Simulation summary

r2SCAN+D3(BJ)-ATM gives a Se_{S} center (site 2 of 10) in AgZn3InS5 in P1 (1 in every 20 substituted) (remark: doubtful: it includes the strain energy of another functional's geometry) a ΔE_sub of 0.41 eV.
HSE06 predicts that a Tl_{Ge} center (site 1 of 3) in orthorhombic barium digermanide (1 in every 32 substituted) (remark: doubtful: it includes the strain energy of another functional's geometry) has a ΔE_sub of 1.11 eV.
r2SCAN predicts that a Zr_{Ta} center in TaCoSi in F-43m (1 in every 8 substituted) has a ΔE_sub of 0.36 eV.
HSE06 gives a Nb_{Ti} center in TiFe3C in Pm-3m (1 in every 8 substituted) a ΔE_sub of 0.93 eV.
PET-OMat-S (machine-learned potential) predicts that a Cd_{Ag} center (next to 4 Ag and 8 Al) in Ag3Al5 in P-4m2 (1 in every 12 substituted) has a ΔE_sub of 0.46 eV.
rev-vdW-DF2 predicts that As substituting for Se (3-fold site) in BiSb5Se2Te7 in P3m1 (1 in 6) (remark: doubtful: it includes the strain energy of another functional's geometry) has a ΔE_sub of 0.77 eV.
r2SCAN gives a Se_{P} center in Mg2PN3 in Cmc2_1 (1 in every 6 substituted) a ΔE_sub of 6.97 eV.
PBEsol predicts that a Ga_{Ge} center in K4Au7Ge2 in R-3m (1 in every 4 substituted) has a ΔE_sub of 0.11 eV.
r2SCAN predicts that Pb substituting for Zr in Hf3Zr2CN4 in C2/m (1 in 6) has a ΔE_sub of 7.10 eV.
r2SCAN+SOC predicts that a Sn_{Bi} center in Pd3Bi2S2 in I2_13 (1 in every 8 substituted) (remark: doubtful: it includes the strain energy of another functional's geometry) has a ΔE_sub of -0.20 eV.
LDA gives a Se_{Te} center (site 1 of 2) in ordered Y2Si0.5Ge0.5Te in P2/m (1 in every 8 substituted) (remark: doubtful: it includes the strain energy of another functional's geometry) a ΔE_sub of -0.65 eV.
SG4 predicts that an As_{Bi} center (3-fold site) in BiAt in C2/m (1 in every 12 substituted) (remark: doubtful: it includes the strain energy of another functional's geometry) has a ΔE_sub of 0.15 eV.